Computed values

PET-OMat-S (machine-learned potential) gives AlTe (P6_3/mmc, #194) (remark: doubtful: it includes the strain energy of another functional's geometry) a heat of formation of -0.16 eV atom⁻¹.
LDA gives C15 Co2Ta (Fd-3m, #227) (remark: doubtful: it includes the strain energy of another functional's geometry) a heat of formation of -0.25 eV atom⁻¹.
PBEsol predicts that SnGa5 (Cmmm, #65) has a heat of formation of 0.03 eV atom⁻¹.
OFR2 predicts that Ta3Mo3Pt2 (R32) has a heat of formation of -0.31 eV atom⁻¹.
LDA predicts that GaCaN (P4/nmm, #129) has a heat of formation of -0.92 eV atom⁻¹.
r2SCAN gives Pd2LaSrSb2 (P-3m1, #164) a heat of formation of -1.16 eV atom⁻¹.
LDA gives ordered Si0.5Ge2.5N4 (Cc, #9) a heat of formation of -0.64 eV atom⁻¹.
r2SCAN+D3(BJ) predicts that Al2CS (I-42d, #122) has a heat of formation of -0.77 eV atom⁻¹.